Simulation summary

[HSE06 hybrid DFT] Cs2CaMgF6 (Fm-3m): computed least direct gap = 9.38 eV, density = 4.44 g/cm³, energy above competing phases = 19 meV/atom
[r2SCAN+U] KYCo2O5 (P2/c): largest atomic moment = 2.75 μB, magnetisation = 0.00 T, lead of parallel spins over the best other order = -152 meV per magnetic atom